Computed values

- CsGa₃Te₄ (space group Pbam, No. 55): r2SCAN+rVV10 density 5.13 g/cm³, energy above competing phases 23 meV/atom, cohesive energy 3.12 eV/atom
- Sc₂VO₅(110) surface (space group Cmc2₁, No. 36): r2SCAN+rVV10 surface energy 0.99 J/m²
- Bi₈GeV₇O₃₂ (space group P1, No. 1): HSE theoretical band gap 1.28 eV
- Ba3Ga3VSi2O14 (space group P321): GGA-PBEsol bulk modulus 101 GPa